{"formula": "ordered AgSn0.5Ge0.5SiP3", "sg": "P1", "case": "P1 order with 50% unlike pairs", "xc": "PET-MAD-S 1.6 (machine-learned potential)", "energy relative to the P1 ordering with 71% unlike pairs [meV/atom]": -1.945}